reaction CHCHCHCHCCH₂C* + O* → CHCCHCHCCH₂C* + OH* on the Ir(100) surface by rev-vdW-DF2 => r(C···H) of the scissile bond in the transition structure 1.37 Å, H-O separation at the saddle point for the nascent bond 1.22 Å, TS imaginary mode frequency with a frozen slab (absolute value) 1217 cm-1, Bader charge on the adsorbate in the transition state (net) -1.10 e, ZPE difference between transition state and initial state -0.06 eV